Calculated properties

PBEsol run on lithium barium antimonide (LiBaSb) [No. 194], neutral vacancy on the barium sublattice, 24-atom cell, from the pure elements (remark: doubtful) finished: energy of formation = 3.8 eV
HSE06 run on manganese zinc titanium oxide (MnZnTi₂O₆) [No. 146], aluminum on the zinc site, 1 in 4 finished: calculated maximum gap around the Fermi energy = 2.588 eV, calculated highest occupied to lowest unoccupied eigenvalue gap = 0.000 eV, highest spin moment of any atom = 4.531 Bohr magnetons
PET-MAD-S 1.6 (machine-learned potential) run on indium selenide (In₃Se₄) [No. 227] finished: polycrystalline Poisson's ratio ν (Hill average) = 0.369, longitudinal wave speed cL in a polycrystal = 3.605 km/s, shear sound speed (polycrystalline) = 1.643 km/s, Debye temperature derived from elastic moduli = 182.2 K
r2SCAN+rVV10 run on calcium platinum germanide (CaPtGe) [No. 44], (100) surface plane, 6.5 Å film finished: E_vac − EF = 3.7 eV
r2SCAN run on rubidium sodium cadmium oxide (RbNaCdO₂) [No. 15] finished: cell volume per atom = 18 Å³/atom
AM05 run on TiNb2V [F-43m], (110) surface, 9.0 Å film finished: total magnetic moment per atom = 0.3 μB/atom
r2SCAN run on indium gallium aluminum nitride (InGa₂Al₂N₅) [No. 107], (110) surface plane, 8.6 Å film finished: IP = 4.5 eV
PET-OMat-S (machine-learned potential) run on V₂Fe₃Al intermetallic [No. 123] finished: modulus of rigidity (Hill average) = 92.08 GPa, VRH Young's modulus = 237.1 GPa, elastic stiffness c11 = 285.9 GPa, elastic stiffness c12 = 141.9 GPa, elastic stiffness c13 = 128.8 GPa, elastic stiffness c33 = 300.4 GPa